HSE06+BSE gives wurtzite BeO (P63mc) a RI at 589 nm (incl. excitons) of 1.771. Measurements on it find a refractive index of 1.73.
MACE-MPA-0 (machine-learned potential) predicts that tetragonal CdAgSbO4 (No. 82) (fixed AgZnSbO4 cell) (remark: without LO-TO splitting) has a highest-frequency Γ mode without LO–TO splitting of 700 cm⁻¹.
r²SCAN predicts that cubic MoTa (No. 227) has an EPC constant λ of 0.447 and an electron mean free path at 300 K of 9.901 nm.
r2SCAN+rVV10 gives LiGeAs (R-3m) (remark: without LO-TO splitting) a highest-frequency Γ mode without LO–TO splitting of 359 cm⁻¹.
GGA-PBEsol predicts that cubic CaHe2ZrF6 (No. 225) has a volume per atom of 15 Å³ per atom.
GGA-PBEsol predicts that rhombohedral Zr3Si4C7 (No. 160) has a volume per atom of 13 Å³ per atom.
DD-PBE0 gives tetragonal Ga3InAs4 (No. 121) a computed smallest valence-to-conduction band gap at the same k-point of 0.538 eV. When In0.25Ga0.75As (alloy, F-43m) is measured, the band gap is 1.18 eV (film, strained on GaAs, optical measurement).
LDA predicts that rhombohedral AsAt3 (No. 148) (at 6 GPa) has a volume per atom of 32 Å³ per atom.